Computed values

* cuprite-type Ag$_{2}$O, under uniaxial strain of +0.75% in the [110] direction: DFT-r2SCAN calculated E$_{g}$ 0.28 eV [experiment: unstrained Ag2O (Pn-3m): band gap 1.2 eV (300 K)]
* TiVSi$_{4}$ (space group Amm2), biaxial ε$_{∥}$ = -1.2%, (010) plane: SevenNet-l3i5 (machine-learned potential) V/N 13.7 A^3/atom